{"formula": "4H-SiC", "case": "point defect La_C, 4H, C(h) site, q = +3, La off-center, no phonon–carrier scattering, orientational average", "xc": "r2SCAN + T-matrix and Boltzmann transport", "remark": "this method missed its lab check on dopants that give free carriers; the defect's scattering is probably a little low; rough, as it's largely extrapolated to long waves", "lattice thermal conductivity at 300 K (1e21 defects/cm³) [W/(m K)]": 30.7}
{"formula": "a-SiO2 surface, OH coverage 4.1 nm⁻²", "case": "etch step (*O)2Si(OH)2 + HF(g) + H2O(g) → (*O)SiF(OH)2 + *OH + H2O(g) (HF breaking the Si-O back bond, with H2O as the proton's relay), initial first coordination shell of one Si: four O neighbors at 1.60, 1.63, 1.64, 1.64 Å, in-plane cell area 1.45 nm²", "xc": "r2SCAN+rVV10", "remark": "not checked against measurements; a better way to the gas may need less; one patch of a glass that a learned potential made; one site of one small amorphous model; the surface is metastable, as it has a lower form", "desorption energy of the gaseous product [eV]": 0.67}
{"formula": "wurtzite AlN", "sg": "#186", "case": "point defect Hg_Al, charge 0, spin 1/2, about C3v symmetry, nucleus: Hg with 4 N at 2.16 to 2.27 Å, part of the defect, 2.27 Å from the atom with the most spin", "xc": "PBEsol on HSE06 geometries", "net spin on the atom (in its Voronoi cell) [electrons]": 0.110}
{"formula": "an O vacancy near the interface of HfO2/SiO2 on Si(110)", "case": "0.2 Å into the amorphous SiO2 from interface 1, the upper (110) face of Si against SiO2, at a site bonded to 2 Si", "xc": "HISS", "remark": "one site in one model; one charge is only metastable; not converged with the cell's size; the same calculation in HSE06 missed its lab check", "transition level above valence band of Si (+2/0) [eV]": -1.06, "transition level above valence band of Si (0/-2) [eV]": 2.54, "transition level above valence band of Si (-1/-2) [eV]": 1.69}
{"formula": "reaction RhCl(PF3)2* + H* → Rh(PF3)2* + HCl* on Rh(111) precovered with 5.1 H per nm²", "case": "slab area 1.57 × 10⁻¹⁴ cm² per cell", "xc": "RPBE//rev-vdW-DF2", "remark": "it may split as it lands; the barrier may be too low, as DFT didn't follow the whole path; DFT didn't follow the whole path", "activation barrier from the separately adsorbed reactants [eV]": 0.79}
{"formula": "a 5-atom Pd cluster on θ-TaN(0001), with a full layer of NH in the places of the next N", "case": "lowest form found, unreacted with the surface", "xc": "RPBE", "remark": "the same calculation in r2SCAN+rVV10 missed its lab check; a lower flat form between the capping groups may have been missed; this method wrongly makes the bulk metal magnetic; a cluster changed between flat and heaped in this method; an idealized termination", "energy per atom relative to the bulk metal [eV]": 1.54}
{"formula": "Cl transport along the Σ7 symmetric tilt grain boundary of fcc Cu (boundary plane (321), tilt axis [-111])", "xc": "PBEsol", "remark": "the same calculation in r2SCAN missed its lab check", "segregation energy from its most stable site in bulk Cu (negative if bound) [eV]": -0.93}
{"formula": "amorphous Si3N4 with 4.3 NH2 and 4.3 NH per nm²", "case": "band of the N-H stretch of NH bonded to two Si (one mode per cell) at the reacting site before the step N-H* + Hf(NMe2)4 → N-Hf(NMe2)3* + HNMe2, 1.2 nm² cell", "xc": "PBEsol", "remark": "such values missed their lab check in r2SCAN+rVV10; one small patch, and a learned potential made the glass", "harmonic wavenumber [cm-1]": 3465}